Simulation summary

crystal; space group; system; functional; strong-absorption edge at α = 10 × 10⁴ cm⁻¹ [eV]; R at 589 nm [%]; index of refraction at 589 nm; optical constant k at λ = 589 nm; index of refraction at 193 nm; optical constant k at λ = 193 nm
lead borophosphate; P3121, #152; -; GGA-PBEsol; 4.869; 11.19; 2.005; 0.000; 2.591; 0.926
LaSeO; Cmce, #64; at the lattice parameters of LaSO; GW (G0W0 from HSE06); 3.415; 20.03; 2.620; 0.000; 2.417; 1.026